Calculated properties

Within G₀W₀@r2SCAN (with r2SCAN's spin-orbit coupling added), SrLa2O4 [No. 227] is found to have a calculated least direct gap by G0W0 with spin-orbit coupling of 5.53 eV and a calculated excess of the least direct gap over the band gap by G0W0 with spin-orbit coupling of 0.00 eV.